non-crystalline In–Ga–Zn oxide with [In]:[Ga]:[Zn] = 2:1:1, In atom (bonded to 6 O; to 5 O without the defect; 2.75 Å from the defect) at interstitial H (charge +1; as a hydroxyl; nearest metals In at 2.6 Å, In at 2.8 Å, In at 2.8 Å, In at 3.0 Å and Ga at 3.1 Å) by HSE06 on r2SCAN geometries (remark: such values missed their lab check, which had only other elements; a learned potential made the glass; the sign means little, as η is near 1) → quadrupole coupling C_Q of ¹¹⁵In 324 MHz
melt-quenched amorphous InGaZnO$_4$ (quench rate 3 K/ps), Zn atom (bonded to 4 O; 3.98 Å from the defect) at interstitial H (charge +1; as a hydroxyl; nearest metals In at 2.3 Å, Zn at 2.4 Å, Zn at 2.4 Å, Ga at 2.7 Å and In at 2.8 Å) by LAK on r2SCAN geometries (remark: such values missed their lab check; a learned potential made the glass; includes a lasting rearrangement of the glass) → quadrupole coupling C_Q of ⁶⁷Zn 13.4 MHz
gas-phase dissociative ionization e⁻ + Zr(tBu)Cl3 → Zr(tBu)Cl2 + Cl⁺ + 2 e⁻ by PBE0-D3(BJ)//ωB97X-D3(BJ) (remark: not checked against measurements) → thermochemical threshold energy at 0 K 17.98 eV
Ge monovacancy in the vicinity of the Si$_{0.75}$Ge$_{0.25}$(001)/SiO$_2$ interface with Si$_{0.75}$Ge$_{0.25}$ epitaxially strained to Si, 2.1 Å from interface 1 on the Si$_{0.75}$Ge$_{0.25}$ side, at a site with 1 Ge and 3 Si nearest neighbours by HSE06 (remark: one site in one model; the defect moves or rebonds away from this site; includes a wider rearrangement of the stack; this method missed its lab check) → transition level above valence band of Si0.75Ge0.25 (0/-2) 0.79 eV, transition level below conduction band of Si0.75Ge0.25 (0/-2) 0.13 eV, transition level above valence band of amorphous SiO2 (0/-2) 4.53 eV, transition level below conduction band of amorphous SiO2 (0/-2) 2.95 eV
neutral Ti atom interacting with a neutral Os atom in vacuum, ΔE = E$_{pair}$ − ΣE_atom, lowest electronic state identified by scalar-relativistic Hartree-Fock (remark: not checked against measurements) → interaction energy (0.3 Å apart) 9373.9 eV, interaction energy (0.35 Å apart) 6267.7 eV, interaction energy (0.4 Å apart) 4286.0 eV, interaction energy (0.45 Å apart) 3000.9 eV, interaction energy (0.5 Å apart) 2156.1 eV, interaction energy (0.6 Å apart) 1184.7 eV
monoclinic HfO2(010) between TiN(001) electrodes, added N atom (bonded to 4 Hf at 2.09 to 2.33 Å; 4.3 Å into the monoclinic HfO2(010) from the electrode's outer plane) at N on O's site (4.3 Å into the monoclinic HfO2(010) from the electrode's outer plane) in a stack by PBEsol ΔSCF on r2SCAN geometries (remark: atoms' shifts narrowly missed their lab check; one small model of the interface; the stack has a lower, rebuilt form; includes a wider rearrangement of the stack) → core-level N 1s binding energy (from the Fermi level, calibrated to one measured line) 396.76 eV, core-level N 1s binding-energy shift (relative to the mean line inside the electrode without the defect) -0.50 eV, initial-state part of the N 1s shift (relative to the mean line inside the electrode without the defect) -0.98 eV, final-state (screening) part of the N 1s shift (relative to the mean line inside the electrode without the defect) 0.48 eV
O vacancy close to the Si(001)/HfO$_2$ interface, 3.8 Å into the amorphous HfO2 from interface 1, the upper (001) face of Si against HfO2, at a site bonded to 4 Hf, Fermi level at the VBM of Si, against O2 molecules by HISS (remark: one site in one model; not checked against measurements) → formation energy (charge +1) 4.32 eV, formation energy (charge 0) 6.44 eV
am-Ga$_2$O$_3$, Ga atom (neighbours O at 1.87, 1.89, 1.94, 1.98 and 2.17 Å; nearest metal Ga at 2.83 Å; 1.9 Å from the defect) at an O vacancy (charge +1; the missing O was bonded to 3 Ga; nearest metals Ga at 1.8 Å, Ga at 1.9 Å, Ga at 2.2 Å, Ga at 3.4 Å and Ga at 3.5 Å) by r²SCAN (remark: not checked against measurements; a learned potential made the glass; this method's Ga and In couplings were 30 to 70% too small in two measured radicals; the isotropic part lacks core polarization; this form is never the stable one in HSE06) → isotropic ⁶⁹Ga hyperfine coupling 182 MHz, principal ⁶⁹Ga hyperfine value (smallest in size) 168 MHz, principal ⁶⁹Ga hyperfine value (middle in size) 169 MHz, principal ⁶⁹Ga hyperfine value (largest in size) 210 MHz
the gas-phase reaction SeHCl → Se + HCl by transition-state theory on CCSD(T)//ωB97M-V (remark: not checked against measurements; the products need a change of spin) → log10 of the high-pressure rate constant in s⁻¹ (200 °C) -8.4, log10 of the high-pressure rate constant in s⁻¹ (300 °C) -4.6, log10 of the high-pressure rate constant in s⁻¹ (400 °C) -1.9
Al$_2$O$_3$ film on the In-terminated InP(001) substrate, O atom (bonded to 3 Al at 1.75 to 1.92 Å; 2.4 Å into the amorphous Al2O3 from the interface) in a stack by PBEsol ΔSCF on HSE06 geometries (remark: atoms' shifts narrowly missed their lab check; one small model of the interface) → core-level O 1s binding-energy shift (relative to the mean line inside the amorphous Al2O3) -0.19 eV, initial-state part of the O 1s shift (relative to the mean line inside the amorphous Al2O3) -0.13 eV, final-state (screening) part of the O 1s shift (relative to the mean line inside the amorphous Al2O3) -0.06 eV
I loss from SiClI$_3$* to give SiClI$_2$* and I* on the Si-terminated (210) facet of TiSi (axis convention b < c < a) by optB88-vdW//rev-vdW-DF2 (remark: the same calculation in rev-vdW-DF2 missed its lab check; an adsorbate has partly split; it probably has a faster way to split) → activation barrier from the adsorbed reactant 0.19 eV
low-cristobalite SiO$_2$(101) (single-silanol coverage: 4.9 nm⁻²), band of the bend of OH bonded to Si (the highest in wavenumber of 3 such; one mode per cell) at the reacting site before the step Hf-O-H* + ZrCl4 → Hf-O-ZrCl3* + HCl (earlier: HfCl4 binds at O-H and loses Cl as HCl, then H2O replaces the grafted group's Cl with OH, releasing HCl (three times)), lateral cell size 1.6 nm² by r2SCAN+rVV10 (remark: such values missed their lab check in r2SCAN+rVV10) → harmonic wavenumber 1088 cm-1, harmonic wavenumber with D in place of H 808 cm-1
hydroxylated wurtzite ZnO(0001), with 5.6 bridging OH per nm², after replacing 3.7 OH per nm² by Cl, removal of one surface atom as ZnCl2(g), 1.08 nm² cell by RPBE//r2SCAN+rVV10 (remark: not checked against measurements; an upper bound; the polar slab has an unscreened field) → removal energy (at the easiest site found, with any ligands taken from the surface) 2.34 eV
neutral Sn atom interacting with a neutral Re atom in vacuum, lowest electronic state found, classical scattering, repulsive part of the potential, vs. center-of-mass energy by scalar-relativistic MP2 (remark: not checked against measurements) → momentum-transfer cross section (at 100 eV) 5.63 Å²
heavily doped GaAs (F-43m) with 3.7% substitution of Ga by Zn ([Zn] = 8.1×10²⁰ cm⁻³), neutral dopants in a periodic supercell, undoped r2SCAN lattice parameters, without SOC by LAK on r2SCAN geometries (remark: not checked against measurements) → Fermi level below the valence band edge 0.243 eV, Fermi level below the conduction band edge 1.609 eV
monoclinic O$_2$Zr, O-site As, charge 0, spin 1/2, on the O site with 3 Zr at a mean 2.09 Å, about C1 symmetry, nucleus: As with 4 Zr at 2.49 to 2.83 Å and 3 O at 2.60 to 2.81 Å, part of the defect and with the most spin by HSE06 (remark: this charge is never the stable one) → quadrupole coupling eQVzz/h of ⁷⁵As 266 MHz, field-gradient asymmetry η 0.43, net spin on the atom (in its Voronoi cell) 0.565 electrons, net s spin on the atom (in its PAW sphere) 0.007 electrons, net p spin on the atom (in its PAW sphere) 0.326 electrons, net d spin on the atom (in its PAW sphere) 0.004 electrons